First-principles data

## trigonal S₅Se₃VW₃ (P3m1, trigonal)
rev-vdW-DF2 results
lattice constant a: 3.217 Å
lattice constant c: 25.11 Å
volumetric mass density: 7.378 g/cm³
nearest-neighbor distance averaged over all atoms: 2.443 Å